1. Tl<sub>2</sub>PdHgCl<sub>6</sub>(100) in C2/m, t<sub>film</sub> = 10.3 Å: HSE12s valence band maximum below the vacuum level 7.1 eV
2. Y<sub>4</sub>N<sub>2</sub>Te<sub>3</sub>(010) in C2/m, t<sub>film</sub> = 4.0 Å: r2SCAN meta-GGA valence band maximum below the vacuum level 5.8 eV